{"compound": "YTiCo", "space_group": "P4/nmm", "method": "r2SCAN", "remark": "metallic, and in good metals electrons carry most of the heat", "bulk over shear modulus": 4.91, "longitudinal sound speed [km/s]": 4.54, "transverse sound speed [km/s]": 1.82, "mean sound speed [km/s]": 2.06, "Debye temperature [K]": 230, "minimum lattice thermal conductivity [W/(m K)]": 0.64}
{"compound": "Ba₂Cu₃AgAs₄", "space_group": "P4̄m2", "method": "r2SCAN", "remark": "metallic, and in good metals electrons carry most of the heat", "bulk over shear modulus": 2.16, "longitudinal sound speed [km/s]": 4.13, "transverse sound speed [km/s]": 2.21, "mean sound speed [km/s]": 2.46, "Debye temperature [K]": 267, "minimum lattice thermal conductivity [W/(m K)]": 0.63}
{"compound": "YbRhAl", "space_group": "Pnma", "method": "r2SCAN", "remark": "metallic, and in good metals electrons carry most of the heat", "bulk over shear modulus": 2.82, "longitudinal sound speed [km/s]": 4.08, "transverse sound speed [km/s]": 2.00, "mean sound speed [km/s]": 2.25, "Debye temperature [K]": 253, "minimum lattice thermal conductivity [W/(m K)]": 0.64}
{"compound": "Li₁₀B₁₄O₂₅Cl₂", "space_group": "F23", "method": "r2SCAN", "bulk over shear modulus": 1.32, "longitudinal sound speed [km/s]": 9.09, "transverse sound speed [km/s]": 5.58, "mean sound speed [km/s]": 6.16, "Debye temperature [K]": 893, "minimum lattice thermal conductivity [W/(m K)]": 2.7}